Computed values

We ran r2SCAN+rVV10 on the reaction [CH3O3S]* + HfCl4 → Cl* + [CH3O3S]HfCl3* at a full inhibitor layer of methanesulfonic acid (bound by MeSO3H → CH3SO3* + ½ H2; 5.4 per nm²) on pristine Cu(111) (supercell area of 1.48 nm²) (remark: the reference layer relaxed to a lower form) and found that its net Bader charge of the reacting Cu atom at the TS is 0.07 e, its net Bader charge of the reacting O atom at the TS is -1.38 e, its net Bader charge of the reacting Hf atom at the TS is 2.50 e and its net Bader charge of the reacting Cl atom at the TS is -0.61 e.